Simulation summary

formula & space group & case & method & remark & result \\
\hline
gas-phase reaction Co(CO)2(NO)(py) → Co(CO)(NO)(py) + CO & - & py: pyridine & a collision-limit estimate on ωB97M-V//PBE0-D3(BJ) & not checked against measurements; the functionals disagree widely; spin-contaminated & log10 of an upper bound on the high-pressure rate constant in s⁻¹ (200 °C) 7.3; log10 of an upper bound on the high-pressure rate constant in s⁻¹ (300 °C) 9.2; log10 of an upper bound on the high-pressure rate constant in s⁻¹ (400 °C) 10.5 \\
loss of one H atom from adsorbed AlHF to the Ru(0001) surface, leaving AlF* and H* & - & - & harmonic transition-state theory on r²SCAN+rVV10//rev-vdW-DF2 & the same calculation in rev-vdW-DF2 missed its lab check on barriers & log10 of the backward rate constant in s⁻¹ (300 °C, per site at unit coverages) 12.6 \\
ReO2(OH)⁺ + O + 2e⁻ channel in electron ionization of gaseous ReO3(OH) & - & - & ωB97M-V//ωB97X-D3(BJ) & not checked against measurements & thermochemical threshold energy at 0 K 15.21 eV \\
monoclinic HfO2 & - & point defect Mo_Hf, lowest-energy configuration for each charge state & r2SCAN meta-GGA & the supercell may bias an open shell's anisotropy; not checked against measurements & lowest principal value of the elastic dipole (positive if it expands the crystal) (charge -1, Fermi level at the valence band top) -1.4 eV; middle principal value of the elastic dipole (positive if it expands the crystal) (charge -1, Fermi level at the valence band top) 3.1 eV; highest principal value of the elastic dipole (positive if it expands the crystal) (charge -1, Fermi level at the valence band top) 8.0 eV \\
the reaction Al(Me-amd)(CH3)2* → Al(CH3)2* + Me-amd* on Al/Co-terminated CoAl(110) & - & Me-amd: N,N'-dimethylacetamidinate & optB88-vdW//rev-vdW-DF2 & the same calculation in rev-vdW-DF2 missed its lab check; the barrier may be far too high, as the path may not begin at the reactant's lowest pose & energy of the transition state relative to the gas-phase reactant -1.51 eV \\
Ir & #225 & under uniaxial strain perpendicular to (110), in-plane lattice parameters fixed & DFT (PBEsol) & - & true tensile stress (at 1.2% tensile strain) 8.29 GPa; true tensile stress (at 3% tensile strain) 18.8 GPa; true tensile stress (at 6% tensile strain) 32.0 GPa; true tensile stress (at 9% tensile strain) 40.8 GPa \\
a-SiBCN containing 8 at.% H (Si28B24N54C8H10 cell) & - & one Kr atom & PBE0-D3(BJ) on r²SCAN+rVV10 geometries & not checked against measurements; the glass is a bond-switching model; in some cells counted from a lower form of the glass & solution energy at the lowest site (from the free gas, negative if bound, median over 5 cells) -0.33 eV \\
F_O defect in a-Ga-Zn-O (Ga/Zn = 1/2) & - & in place of an O atom that had two Ga neighbors at 1.83 and 1.85 Å and one Zn neighbor at 1.99 Å & DD-PBE0 & a learned potential made the glass; not checked against measurements; one site in one model & transition level below conduction band (+1/-1) 0.01 eV \\
a-InGaZnO (In:Ga:Zn = 2:1:2) & - & O atom (bonded to 1 Ga and 3 Zn; 3.50 Å from the defect) at interstitial H (charge -1; as H on metal; nearest metals Zn at 1.6 Å, Zn at 1.7 Å, Ga at 2.8 Å, Zn at 3.3 Å and Ga at 3.3 Å) & r2SCAN meta-GGA & not checked against measurements; a learned potential made the glass; usually not the lowest form at this charge; without the cell's charged background, about 0.2 eV higher per unit of positive charge; with the core hole its sign may differ & initial-state O 1s binding-energy shift (relative to its element's mean in the defect-free film) 0.29 eV; initial-state O 1s binding-energy shift (relative to the same atom without the defect) -0.06 eV \\
gaseous Mo(C4H6)(CO)2⁺ & - & doublet, cation of: (butadiene)dicarbonylmolybdenum & ωB97X-D3(BJ) & a ground state's spin is unsure & lowest Hirshfeld spin population on one carbonyl ligand 0.05; highest Hirshfeld spin population on one carbonyl ligand 0.08 \\
a-InGaZnO (In:Ga:Zn = 3:1:2) & - & Ga atom (neighbours O at 1.87, 1.92, 1.93, 1.95 and 2.00 Å; nearest metal In at 2.97 Å), sample 6, generated by quenching, no defect introduced & r²SCAN ΔSCF & not checked against measurements; a learned potential made the glass & core-level Ga 2p binding-energy shift (relative to its element's mean in the defect-free film) -0.09 eV \\
reduced-density amorphous InGaZnO4 (ρ = 5.53 g cm⁻³) & - & O atom (bonded to 2 Ga and 1 Zn; 2.86 Å from the defect) at an O vacancy holding one H (charge +1; as H on metal; the missing O was bonded to 1 Ga and 2 Zn; nearest metals Ga at 1.7 Å, Zn at 1.8 Å, Zn at 2.4 Å, Zn at 3.3 Å and Zn at 3.4 Å) & r2SCAN meta-GGA & such values missed their lab check; a learned potential made the glass & quadrupole coupling C_Q of ¹⁷O 5.50 MHz; field-gradient asymmetry η 0.73 \\
a-InGaZnO (In:Ga:Zn = 2:1:3) & - & O atom (neighbours Zn at 1.94 Å (which has 4 O), Zn at 2.03 Å (4 O), In at 2.10 Å (6 O), Zn at 2.13 Å (4 O)), sample 2, generated by quenching, no defect introduced & r²SCAN ΔSCF & not checked against measurements; a learned potential made the glass & core-level O 1s binding-energy shift (relative to its element's mean in the defect-free film) 0.03 eV \\
TiAl & P4/mmm & F trapped at a vacancy of Ti, F next to 4 Ti, one Al atom moved from its own site to a site of Ti, including the vacancy's formation, F taken from F2 gas, removed Ti referred to the pure element & PBEsol on rescaled r²SCAN geometries & not checked against measurements; run without spin, though r2SCAN would give the crystal moments & solution energy (without zero-point energy) -1.07 eV; solution energy (with zero-point energy from r2SCAN) -1.05 eV \\
an O vacancy near the interface of amorphous ZrO2 on amorphous Al2O3 & - & 1.7 Å into the amorphous ZrO2 from interface 2, at a site bonded to 1 Al + 2 Zr, Fermi level at the VBM of amorphous ZrO2, against O2 molecules & r2SCAN meta-GGA & one site in one model; includes a wider rearrangement of the stack; the carrier is trapped on other atoms nearby; not converged with the cell's size; not checked against measurements & formation energy (charge +1) 2.80 eV \\
a-InGaZnO (In:Ga:Zn = 1:4:1) & - & O atom (neighbours Ga at 1.84 Å (which has 4 O), Ga at 1.89 Å (3 O), Zn at 2.14 Å (4 O), Zn at 2.24 Å (5 O); 5.15 Å from the defect) at an O vacancy holding one H (charge 0; as H on metal; the missing O was bonded to 1 In and 3 Ga; nearest metals Ga at 1.8 Å, Ga at 2.0 Å, Ga at 2.4 Å, In at 2.5 Å and Ga at 3.3 Å) & LAK on r²SCAN geometries & not checked against measurements; a learned potential made the glass; this form is never the stable one in HSE06 & isotropic ¹⁷O hyperfine coupling -39.4 MHz; principal ¹⁷O hyperfine value (smallest in size) -28.8 MHz; principal ¹⁷O hyperfine value (middle in size) -29.0 MHz; principal ¹⁷O hyperfine value (largest in size) -60.2 MHz \\